Calculated properties

10-cation-layer rutile (P42/mnm) TiO2(001) slab in vacuum, at -2% biaxial strain, bare
functional: r2SCAN+rVV10
remark: not checked against measurements; these methods wrongly put other TiO2 phases below rutile
energy relative to the bulk rutile (P42/mnm) phase without strain: 453.4 meV per cation
energy of the equally strained crystal that it was cut from relative to the bulk rutile (P42/mnm) phase without strain: 31.2 meV per cation